DFT results

Q: What does DD-PBE0 on HSE06 geometries give for a Si-for-Hf substitution adjacent to a La-for-Hf substitution (Si$_{\mathrm{Hf}}$–La$_{\mathrm{Hf}}$) in baddeleyite-type hafnium(IV) oxide (charge 0, spin 1/2, about C1 symmetry, nucleus: Hf with 7 O at 2.01 to 2.33 Å, 2.11 Å from the atom with the most spin) (remark: a lower, rearranged state exists; the isotropic part lacks core polarization)?
A: The isotropic ¹⁷⁷Hf hyperfine coupling a is -11.4 MHz and the axial ¹⁷⁷Hf hyperfine coupling b (A∥ = a + 2b) is 0.56 MHz.